First-principles data

Q: What does LAK ΔSCF on r²SCAN geometries give for a Zn atom (with a share of the trapped electrons; neighbours O at 2.02, 2.04 and 2.05 Å; nearest metal In at 2.52 Å; 3.48 Å from the defect) at interstitial H (charge -1; as a hydroxyl; nearest metals Zn at 2.6 Å, Ga at 2.7 Å, In at 2.7 Å, Zn at 2.8 Å and Ga at 2.8 Å) in amorphous InGaZnO4 (remark: not checked against measurements; a learned potential made the glass; metals trap two of the electrons, and in HSE06 such forms are almost never as stable as charge +1; without the cell's charged background, about 0.2 eV higher per unit of positive charge)?
A: The ΔBE(Zn 2p) relative to the Zn mean in the defect-free film is 0.20 eV.